Computed values

Co(CO)3(NO) adsorbed on α-quartz SiO2(0001) with 9.7 geminal silanols per nm², coverage 0.70 per nm², intact by r2SCAN+rVV10 → q_ads (Bader, net) -0.01 e, E_vac(after adsorption) − E_vac(before adsorption) -0.18 eV